| crystal | symmetry | method | remark | formation energy [eV/atom] |
|---|---|---|---|---|
| AgLuNF | R3m | PET-MAD-S 1.6+D3(BJ) (machine-learned potential) | - | -1.68 |
| MoHfCN | P3m1 | DFT (PBE) | doubtful: it includes the strain energy of another functional's geometry | -0.64 |
| Ti$_3$SnSe$_8$ | P$\bar{4}$ | r2SCAN meta-GGA | doubtful: it includes the strain energy of another functional's geometry | -0.86 |
| InGaPAs | Pmm2 | PET-MAD-S 1.6 (machine-learned potential) | - | -0.40 |